First-principles data

## aqueous peroxyacetic-acid/HF oxidation of the Ge-Si bond in Ge(OH)3-SiH3 (a SiGe cluster model), +3 explicit H2O, [preassociated etchant] = 1 M, stepwise oxidation
ωB97M-V/C-PCM//B3LYP-D4 results
remark: this method missed its lab check; no saddle was found, so a constrained structure stands in for it
Gibbs energy of the fifth transition state relative to the separated reactants (Si-O forms, 25 °C): -25.2 kJ/mol
Gibbs energy of the seventh transition state relative to the separated reactants (Si-F breaks and H transfer, 25 °C): 8.2 kJ/mol

## Si–N bond scission by aqueous HF/H3PO4 in the SiN_x model cluster Si(NH2)3-N(SiH3)2, 3 more waters included explicitly, 1 mol dm⁻³ etchant with its components already associated, proceeds associatively
ωB97M-V/C-PCM//B3LYP-D4 results
remark: this method missed its lab check; no saddle was found, so a constrained structure stands in for it
Gibbs energy of the fifth transition state relative to the separated reactants (Si-O forms, 25 °C): -13.6 kJ/mol

## Ge-N scission by HCl at an oxidized Ge nitride surface (aqueous, cluster model GeF3-NHGe(OH)3), 3 more waters included explicitly, 1 mol dm⁻³ etchant with its components already associated, proceeds associatively
ωB97M-V/SMD//B3LYP-D4 results
remark: this method missed its lab check; no saddle was found, so a constrained structure stands in for it
Gibbs free energy at 25 °C of the fifth transition structure (breaking Ge–N bond) referenced to the infinitely separated reactants: -20.4 kJ mol⁻¹